vacuum-separated HfO2 (101) slab containing 6 cation planes and constructed from the tetragonal structure (space group P42/nmc), indexed on a 3.6 × 3.6 × 5.2 Å cell, with 2 H2O taken up on each face, doped with 1 Ti for Hf per 45 Å² cell, dopants in the outermost cation layer at the face with the lower vacuum level before doping by r2SCAN+rVV10 (remark: not checked against measurements; includes the doped film's leaving its phase) → ΔE_sol (host + rutile TiO2 → doped host + monoclinic HfO2) -0.400 eV per Ti
a free-standing (010) film of 6 cation layers cut from polar orthorhombic (Pca21) Hf0.5Zr0.5O2, polar axis c, Hf and Zr in alternate planes, 2×1 cell, bare, doped with 1 Ti for Hf per 53 Å² cell, dopants in the middle layers by one-shot HSE06 on r2SCAN+rVV10 orbitals and geometries (remark: not checked against measurements) → ΔE_sol (host + rutile TiO2 → doped host + monoclinic HfO2) 0.132 eV per Ti